DFT results

PBE+D3(BJ) predicts that the (11-20) surface of Al4P3As (R3m) (9.8 Å film) has an electron affinity of 4.6 eV. PBE+D3 gives the (110) facet of orthorhombic tridymite (silicon dioxide) (C222$_{1}$, orthorhombic) (4.4 Å thick layer) an electron affinity of 2.9 eV. As measured, SiO2 (amorphous) has an electron affinity of 0.9 eV (298 K).